Calculated properties

| Formula | Symmetry | Case | Functional | Remark | Result | measured |
|---|---|---|---|---|---|---|
| TaNbAu10 | C2/m | - | PBEsol | - | polycrystalline P-wave velocity 3.547 km s⁻¹; transverse wave speed c_T in a polycrystalline solid 1.380 km s⁻¹; Θ_D (elastic) 180.7 K | - |
| In2Ga2NSb3 | Pmm2 | - | PET-OMat-S (machine-learned potential) | - | highest Γ-point phonon frequency of the simulation cell 455.7 cm^-1 | - |
| CuHg2ScSe4 | I-4 | - | PBEsol | doubtful | harmonic mean of the directional hole effective masses 1.355 m₀ | - |
| In7NAs6 | R3m | - | SevenNet-l3i5 (machine-learned potential) | - | Hill shear modulus 17.69 GPa; isotropic Young's modulus in the Voigt–Reuss–Hill (VRH) scheme 47.66 GPa; elastic tensor component C11 72.02 GPa; elastic tensor component C12 45.63 GPa; elastic tensor component C13 33.55 GPa; elastic tensor component C33 98.80 GPa | - |
| Zn2Pb2Bi3As | C2 | - | PET-OMAD-S (machine-learned potential) | - | lowest zone-center optical phonon frequency (negative if imaginary) 26.00 cm^-1 | - |
| ZnCdSe2 | P4/mmm | - | HSE06 | - | average volume per atom 21.2 Å³ per atom | - |
| La2Si2O7 | C2/m | on the lattice of La2Ti2O7 | r2SCAN | - | lowest zone-center optical phonon frequency (negative if imaginary) 54.17 cm^-1; average high-frequency dielectric constant 3.126; n_avg (long-wavelength limit, mean over directions) 1.768 | unstrained La2Si2O7 (phase not stated): refractive index = 1.762 (at 589 nm, greatest principal value) |
| TaNbCN | Pmm2 | - | LDA | - | electronic DOS in a window of about ±0.2 eV centered on the Fermi energy 0.501 states/eV per atom; mean Fermi velocity ⟨v_F⟩ 3.936 10⁵ m/s | - |